Computed values

CaBi2TiO6 (space group R3, #146); AM05 (remark: doubtful); mean electron mass: 1.64 m_e
C6H3Cl3 (space group C2/c, #15), under an applied pressure of 3 GPa; HSE06+D3; mean electron mass: 2.50 m_e
A-type Y2O3 (space group P-3m1), -2% uniaxial strain along [11-20]; GLLB-SC; mean electron mass: 0.89 m_e
C5H6N2O5 (space group P-1, #2), -2.4% (001) biaxial strain; HSE06+D3(BJ); mean electron mass: 4.28 m_e